Calculated properties

r2SCAN predicts that orthorhombic Al1 V2 (space group Fmmm, no. 69) has a modulus of elasticity in shear of 74 GPa and a Young's modulus E of 183 GPa.